First-principles data

## adsorption structure of HCOOH on bare, non-hydroxylated m-ZrO<sub>2</sub>(-111), coverage 0.75 per nm², intact
r2SCAN+rVV10 results
remark: at best metastable, as a reacted form is lower in r2SCAN+rVV10
shortest O_ads–Zr_surf bond distance: 2.09 angstrom
shortest C_ads–O_surf bond distance: 1.41 angstrom
largest C-O bond length change upon adsorption: 0.140 angstrom
largest O-H bond length change upon adsorption: -0.003 angstrom
largest C-H bond length change upon adsorption: -0.002 angstrom